Computed values

- Ba$_{2}$Co$_{3}$F$_{10}$ in C2/m, #12: r²SCAN+U elastic tensor component C$_{44}$ 34.4 GPa, elastic tensor component C$_{55}$ 27.4 GPa, elastic tensor component C$_{66}$ 32.3 GPa, elastic tensor component C$_{15}$ -3.2 GPa, elastic tensor component C$_{25}$ 2.3 GPa, elastic tensor component C$_{35}$ 6.8 GPa
- ullmannite-type IrSbSe in P213: r2SCAN elastic tensor component C$_{11}$ 292 GPa, elastic tensor component C$_{12}$ 67.4 GPa, elastic tensor component C$_{44}$ 77.7 GPa
- Ca2LaCuSe4 in Cmcm: r²SCAN+rVV10 elastic tensor component C$_{44}$ 24.8 GPa, elastic tensor component C$_{55}$ 30.7 GPa, elastic tensor component C$_{66}$ 46.5 GPa
- Ag$_{2}$BaSeSnTe$_{3}$ in P1, #1: r²SCAN+rVV10 elastic tensor component C$_{24}$ -4.4 GPa, elastic tensor component C$_{25}$ 3.4 GPa, elastic tensor component C$_{26}$ -1.1 GPa, elastic tensor component C$_{34}$ -1.2 GPa, elastic tensor component C$_{35}$ 3.2 GPa, elastic tensor component C$_{36}$ 0.9 GPa
- NiRhB in C2/m: r2SCAN elastic tensor component C$_{11}$ 304 GPa, elastic tensor component C$_{12}$ 242 GPa, elastic tensor component C$_{13}$ 198 GPa, elastic tensor component C$_{22}$ 329 GPa, elastic tensor component C$_{23}$ 255 GPa, elastic tensor component C$_{33}$ 323 GPa
- Sc6Mg5Al in Cmmm: r2SCAN elastic tensor component C$_{11}$ 125 GPa, elastic tensor component C$_{12}$ -3.1 GPa, elastic tensor component C$_{13}$ 47.1 GPa, elastic tensor component C$_{22}$ 124 GPa, elastic tensor component C$_{23}$ 46.5 GPa, elastic tensor component C$_{33}$ 75.3 GPa
- ScMg in P4/nmm: r2SCAN elastic tensor component C$_{11}$ 99.9 GPa, elastic tensor component C$_{12}$ 7.3 GPa, elastic tensor component C$_{13}$ 38.4 GPa, elastic tensor component C$_{33}$ 65.8 GPa, elastic tensor component C$_{44}$ 57.1 GPa, elastic tensor component C$_{66}$ 16.0 GPa
- BeCs$_{2}$F$_{4}$ in Pnma, #62: r2SCAN elastic tensor component C$_{11}$ 41.6 GPa, elastic tensor component C$_{12}$ 21.0 GPa, elastic tensor component C$_{13}$ 22.0 GPa, elastic tensor component C$_{22}$ 46.5 GPa, elastic tensor component C$_{23}$ 19.6 GPa, elastic tensor component C$_{33}$ 43.0 GPa
- AuF$_{6}$Sb in P$\bar{1}$, #2: r2SCAN elastic tensor component C$_{11}$ 22.3 GPa, elastic tensor component C$_{12}$ 9.3 GPa, elastic tensor component C$_{13}$ 18.9 GPa, elastic tensor component C$_{22}$ 19.5 GPa, elastic tensor component C$_{23}$ 12.7 GPa, elastic tensor component C$_{33}$ 43.4 GPa
- orthorhombic RbKSbF5 in Cmcm: r²SCAN+rVV10 elastic tensor component C$_{11}$ 61.4 GPa, elastic tensor component C$_{12}$ 14.2 GPa, elastic tensor component C$_{13}$ 30.0 GPa, elastic tensor component C$_{22}$ 34.3 GPa, elastic tensor component C$_{23}$ 18.2 GPa, elastic tensor component C$_{33}$ 60.8 GPa
- GaMgZn$_{2}$ in P4/mmm, #123: r2SCAN elastic tensor component C$_{11}$ 125 GPa, elastic tensor component C$_{12}$ 43.0 GPa, elastic tensor component C$_{13}$ 39.8 GPa, elastic tensor component C$_{33}$ 118 GPa, elastic tensor component C$_{44}$ 20.5 GPa, elastic tensor component C$_{66}$ 16.6 GPa
- AlBiCl$_{4}$Te in I$\bar{4}$, #82: r²SCAN+rVV10 elastic tensor component C$_{11}$ 33.1 GPa, elastic tensor component C$_{12}$ 11.9 GPa, elastic tensor component C$_{13}$ 11.6 GPa, elastic tensor component C$_{33}$ 22.8 GPa, elastic tensor component C$_{44}$ 5.1 GPa, elastic tensor component C$_{66}$ 7.7 GPa